Computed values

PBEsol predicts that MgIr2Ga2 in P4/mbm (at 1.5 GPa) has a mean density of states in a window of roughly ±0.2 eV centred on EF of 0.247 states/eV per atom. vdW-DF-cx gives La2Pd3CuGa4 in P-4m2 (remark: doubtful) a mean density of states in a window of roughly ±0.2 eV centred on EF of 0.633 states/eV per atom. r2SCAN gives Li4Cu3 in I4/mmm a mean density of states in a window of roughly ±0.2 eV centred on EF of 0.343 states/eV per atom. PBEsol gives Y3Ga2SnGe in Cm a mean density of states in a window of roughly ±0.2 eV centred on EF of 0.588 states/eV per atom. vdW-DF2 predicts that UNI in P4/nmm (remark: doubtful) has a mean density of states in a window of roughly ±0.2 eV centred on EF of 1.162 states/eV per atom and a spin polarization near EF of 100 %. r2SCAN+SOC gives Ca2La2Pd2CuAg in Cm (at 1.5 GPa) a mean density of states in a window of roughly ±0.2 eV centred on EF of 0.660 states/eV per atom. PBEsol+D3 gives β-Sn in I41/amd (+2.4% uniaxial strain along [001], other dimensions held) a mean density of states in a window of roughly ±0.2 eV centred on EF of 0.496 states/eV per atom and an average Fermi velocity of 12.11 10⁵ m/s. r2SCAN+D3(BJ) gives RuOCl2 in Immm (at 6 GPa) a mean density of states in a window of roughly ±0.2 eV centred on EF of 0.238 states/eV per atom and an average Fermi velocity of 7.349 10⁵ m/s.